Computed values

(101)-oriented alpha-cristobalite SiO2 with 4.9 Q3 Si-OH surface sites per nm², band of the C-C stretch of CH bonded to two C and Ru (the lower in wavenumber of 2 such; one mode per cell) at the reacting site after the step O-H* + RuCpEt(CO)2 → O-Ru(C5H5)(CO)2* + C2H6, supercell cross-section 1.6 nm² by rev-vdW-DF2 (remark: such values missed their lab check in r2SCAN+rVV10; the product may have lower forms) => harmonic wavenumber 1105 1/cm